Computed values

According to r2SCAN+rVV10, a surface Al atom (bonded to 5 O, and to O of the adsorbate; 0.2 Å below the adsorbate-free surface's top heavy atom) beside intact adsorbed EtOH on bare alpha-Al2O3 (1-102) (at a coverage of 0.82/nm²) has a shortest bond length Al-O of 1.78 Å, a longest bond length Al-O of 2.07 Å and a bond length Al-O (to the adsorbate) of 1.91 Å.
According to RPBE on rescaled r2SCAN geometries, S trapped at a vacancy of Al in AlNi3 (Pm-3m, no. 221) (S coordinated by 12 Ni, vacancy formation energy included, S from H2S releasing H2, removed Al referenced to elemental Al) (remark: not checked against measurements; run without spin, though r2SCAN would give the crystal moments) has a solution energy (without zero-point energy) of 2.45 eV and a solution energy (with zero-point energy from r2SCAN) of 2.35 eV.
According to HISS, Al_In near the a-Al2O3/a-In3GaZn2O8 interface (3.1 Å into the amorphous In3GaZn2O8 from interface 1, at a site bonded to 4 O, Fermi level at the VBM of amorphous In3GaZn2O8, against fcc Al and tetragonal In) (remark: one site in one model; includes a wider rearrangement of the stack; a hybrid's energy for a metal is a doubtful reference; not checked against measurements) has a formation energy (charge 0) of -3.89 eV.
According to r2SCAN on HSE06 geometries, a Mg–P defect pair (Mg_Si–P_Si) in 4H-SiC (P6_3mc, no. 186) (4H polytype, charge +1, spin 1, on the quasi-cubic site of Si and the quasi-cubic site of Si, about C1 symmetry, nucleus: C with 4 Si at 1.88 to 1.90 Å, 2.88 Å from the atom with the most spin) (remark: in a test radical the isotropic part was over 25% off the all-electron value) has an isotropic ¹³C hyperfine coupling a of 8.47 MHz and an axial ¹³C hyperfine coupling b (A∥ = a + 2b) of 4.33 MHz.
According to RPBE, NaCl (Fm-3m, no. 225) (tensile axis ∥ [110], all other σij = 0) (remark: past the first instability in r2SCAN) has a true tensile stress (at 21.2% tensile strain) of 3.42 GPa, a true tensile stress (at 21.9% tensile strain) of 3.43 GPa, a true tensile stress (at 22.5% tensile strain) of 3.46 GPa, a true tensile stress (at 23.1% tensile strain) of 3.47 GPa, a true tensile stress (at 23.8% tensile strain) of 3.48 GPa and a true tensile stress (at 24.4% tensile strain) of 3.49 GPa.
At the PBEsol ΔSCF on r2SCAN+rVV10 geometries level, a C atom (bonded to 2 H and 2 C; one of 2 alike) of intact adsorbed BuPO3H2 on clean (111) surface of copper (at a coverage of 0.67/nm²) (remark: its lab check passed, but had no case like this) shows a core-level C 1s binding energy (from the Fermi level, calibrated to one measured line) of 284.62 eV.
According to BEEF-vdW on rev-vdW-DF2 geometries, an ordered monolayer of the carboxylic acid C12H24O2 (R-COOH → RCOO* + ½ H2, R = undecyl) on (111) face of bare platinum (5 × 10¹⁴ molecules/cm², 1 per cell) (remark: not checked against measurements) has a reaction energy per molecule (from the uncoated surface and the gas, negative if favourable) of -0.49 eV and a work function of the uncoated surface of 5.92 eV.
According to HSE06 on r2SCAN geometries, interstitial Mo at the perfect 60° dislocation in Si (Fd-3m) (Burgers vector 1/2⟨110⟩, line along ⟨110⟩, glide plane (111), core structure: glide set, with a 5/7 ring and its core atoms paired along the line, one defect per 15.4 Å of line) (remark: the same calculation in r2SCAN missed its lab check) has a binding energy to the dislocation (positive if they attract, charge 0) of 0.37 eV and a binding energy to the dislocation (positive if they attract, charge +1) of 0.51 eV.